Computed values

crystal  case  functional  result
gaseous FeCpH(CO)2  -  PBE0-D3(BJ)  shortest centre–ligand Fe–C bond length 1.738 Å; maximum centre–ligand Fe–C bond distance 2.091 Å; Fe-H bond length (central atom to ligand) 1.479 Å; IAO charge on the central Fe 0.61 e; QTAIM atomic charge q(Fe) at the central atom 0.73 e
gaseous Fe(CO)3(NMe3)⁻  doublet, anion of: tricarbonyl(trimethylamine)iron  ωB97X-D3(BJ)  shortest centre–ligand Fe–C bond distance 1.762 Å; max. central atom-ligand distance d(Fe-C) 1.772 Å; interatomic distance d(Fe-N) 2.138 Å; smallest C–Fe–C valence angle 100 degrees; largest carbon–iron–carbon bond angle 119 degrees; smallest C–Fe–N bond angle 108 degrees